DFT results

Formula & Space group & Case & Functional & Remark & Result \\
\hline
Ba2UNiO6 & Fm-3m & - & PBEsol+U & - & Poisson's ratio (Voigt–Reuss–Hill average) 0.310; speed of sound (longitudinal, polycrystalline) 5.086 km s⁻¹; aggregate shear-wave velocity VS 2.668 km s⁻¹; elastic Debye temperature θD 367.9 K \\
SbS2 & C2/m, monoclinic & two-dimensional crystal, 1 layer & HSEsol & - & E_vac − E_VBM 5.26 eV \\
InAgBaP2 & C2/m, monoclinic & (001) surface, 9.1 Å film & r2SCAN+D4 & - & E_vac − E_VBM 3.00 eV \\
IrSnSe & P21/c & - & DFT-PBEsol & - & E_f -0.44 eV atom⁻¹ \\
VCoO4 & Cmcm, orthorhombic & arsenic replacing oxygen (2-fold site), 1 in 24 & hybrid DFT (HSE06) & - & calculated largest energy gap near the Fermi level 2.369 eV; calculated E_LUMO − E_HOMO 2.369 eV; total spin moment ms of the cell 9 μB; highest spin moment of any atom 2.604 μB \\
Mn4MoV5 & P4/mmm, tetragonal & (110) surface, 8.1 Å film & r2SCAN+rVV10 & - & vacuum work function 4.88 eV \\
InTa3 & P4/mmm, tetragonal & (110) surface, 12.1 Å film & PET-OMat-S (machine-learned potential) & - & surface energy per unit area 1.81 J m⁻² \\
NaAgMnTe2 & P3m1 & - & TASK & not the ground state & highest spin moment of any atom 4.538 μB \\
Cu3AsSe4 & I-42m, tetragonal & nitrogen replacing selenium, 1 in 16 & DFT (r2SCAN) & - & near-Fermi-level density of states (DOS, window half-width ≈ 0.4 eV) 0.373 states/eV per atom \\
ordered MgGeP1.5Sb0.5 & C2, monoclinic & - & revPBE0 & - & calculated Eg 2.32 eV \\
Sn2MoHfSe8 & C2/m, monoclinic & - & r2SCAN+rVV10 & not the ground state & average interlayer spacing 6.040 Å \\
YSc4AlN6 & C2/m & (100) surface, 9.5 Å film & hybrid DFT (HSE06) & doubtful: the cell's symmetry or starting geometry may have kept it from a lower structure & calculated Eg 1.56 eV \\
Zr5HfN5 & C2/m, monoclinic & (100) surface, 14.5 Å film & PET-OMat-S (machine-learned potential) & - & surface energy per unit area 2.57 J m⁻² \\
ordered NaLiMg0.5Zn0.5Te2 & Cm, monoclinic & - & DFT (r2SCAN) & - & hole conductivity effective mass (directional harmonic mean) 0.581 m0; G_VRH 14.56 GPa; Hill-averaged Young's modulus 36.88 GPa; energy of mixing ΔE_mix (reference states: NaLiZnTe2 and NaLiMgTe2, both in space group P3m1) 2.333 meV/atom; Poisson's ratio (Voigt–Reuss–Hill average) 0.266; speed of sound (longitudinal, polycrystalline) 3.370 km s⁻¹ \\
CrN2 & P-6m2, hexagonal & (11-20) surface, 8.0 Å film & DFT (r2SCAN) & doubtful & vacuum work function 3.31 eV \\
AlFe5Si4 & P4/mmm, tetragonal & - & DFT (LDA) & - & near-Fermi-level density of states (DOS, window half-width ≈ 0.2 eV) 0.363 states/eV per atom \\